First-principles data

single Ni adatom on monolayer MoSe2; r2SCAN+rVV10; shortest adatom–Se bond length at the global-minimum site 2.21 Å; height above the topmost atom of the clean surface at the most stable adsorption site 0.96 Å; Bader charge at the lowest-energy site 0.25 e; Hirshfeld spin moment (absolute value) of the adsorbed atom at its global-minimum adsorption site 0.00 Bohr magnetons